Computed values

Q: What does transition-state theory on HSE06-D3(BJ)//r²SCAN+rVV10 with a CCSD(T) cluster correction give for the reaction GeH3* + H* → GeH2* + H2(g) (elimination from an adsorbed fragment; the group's H leaves with the other site's H) at two bonded surface atoms (Ge-GeH3 and Ge-H) on otherwise H-saturated Ge(110) (periodic surface cell, 1.36 nm²) (remark: not checked against measurements)?
A: The log10 of the rate constant in s⁻¹ at 300 °C is -6.0, the log10 of the rate constant in s⁻¹ at 400 °C is -3.1 and the log10 of the rate constant in s⁻¹ at 500 °C is -1.0.

Q: What does G0W0@ωB97X-D3(BJ)//ωB97X-D3(BJ) give for gaseous MnCp(CO)(SMe2) (name: carbonyl(cyclopentadienyl)(dimethyl sulfide)manganese) (remark: not checked against measurements)?
A: The binding energy of occupied level 1 counted down from the HOMO, degenerate levels counted once is 5.9 eV, the binding energy of occupied level 2 counted down from the HOMO, degenerate levels counted once is 6.2 eV, the binding energy of occupied level 3 counted down from the HOMO, degenerate levels counted once is 6.6 eV, the binding energy of occupied level 4 counted down from the HOMO, degenerate levels counted once is 7.5 eV, the binding energy of occupied level 5 counted down from the HOMO, degenerate levels counted once is 7.7 eV and the binding energy of occupied level 6 counted down from the HOMO, degenerate levels counted once is 8.8 eV.

Task: estimate the harmonic transition-state theory on optB88-vdW//rev-vdW-DF2 result for the reaction SiCl4* → SiCl3* + Cl* on Si-terminated MnP-type RhSi(011) (axes b < a < c) precovered with 3.8 PF3 per nm² (cell cross-section 1.58 nm^2) (remark: the same calculation in rev-vdW-DF2 missed its lab check on clean surfaces' barriers; may be too fast, as any rise to the separated fragments isn't counted).
Answer: log10 of the forward rate constant in s⁻¹ at 200 °C -2.2, log10 of the forward rate constant in s⁻¹ at 300 °C 0.3, log10 of the forward rate constant in s⁻¹ at 400 °C 2.0 and log10 of the reactive sticking probability at 300 °C, assuming no blocking by the layer -10.6

Q: What does TASK give for Ga on Al's site near the interface of Al2O3 on Al0.25Ga0.75N(0001) (4.8 Å into the amorphous Al2O3 from interface 2, the N face, (000-1), of Al0.25Ga0.75N against Al2O3, at a site bonded to 5 O) (remark: one site in one model; shallow levels aren't counted)?
A: The stable charge state across the Al0.25Ga0.75N band gap is 0.00 e.

Q: What does r²SCAN+rVV10 give for the band of the C-C stretch of CH2 bonded to C and Ru (mixed with the C-C stretch of CH3 bonded to C; one mode per cell) at the reacting site after the step Ru(dmbd)(CO)3 → Ru(dmbd)(CO)2* + CO* (dmbd = 2,3-dimethylbutadiene) on clean Al(111) surface (supercell cross-section 1.1 nm²) (remark: not checked against measurements; the product may have lower forms)?
A: The out-of-plane IR intensity per cell is 0.0 km/mol.

Task: estimate the HSE06-D3(BJ)//r²SCAN+rVV10 result for the etch reaction LaCl3(s) + CF3COOH(g) → LaCl2(CF3COO)(g) + HCl(g) of bulk LaCl3 crystal in P63/m (remark: only r2SCAN+rVV10 has a lab check's verdict).
Answer: energy of the overall reaction per atom removed 3.43 eV

Q: What does DFT-HSE06 give for an O vacancy near the interface of orthorhombic HfO2(100) on amorphous SiO2 (1.9 Å into the amorphous SiO2 from interface 1, at a site bonded to 2 Si) (remark: one site in one model; the defect moves or rebonds away from this site; not converged with the cell's size; this method missed its lab check)?
A: The CTL (+2/0) relative to the o-HfO2 VBM is 2.31 eV, the thermodynamic (+2/0) charge-state transition level below the CB minimum of orthorhombic-phase HfO2 is 3.72 eV, the thermodynamic transition level ε(+2/0) relative to the valence band maximum of amorphous SiO2 is 2.84 eV and the E_C − E_t (+2/0, a-SiO2) is 4.63 eV.

Task: estimate the r²SCAN+rVV10 result for the reaction Si-O + HCl → Si-Cl + H-O of one molecule with one Si-O bond in amorphous SiO2 of ordinary density, built by bond switching (at one 1.62 Å bond picked as typical, with the attacked Si bonded to 4 O, and the leaving O to 2 Si at an angle of 127° to the bond) (remark: the glass is a bond-switching model; the highest of 2 saddles; rough, as the saddle's unstable mode wasn't resolved).
Answer: transition-state ΔZPE with respect to the free molecule and the bare glass 0.13 eV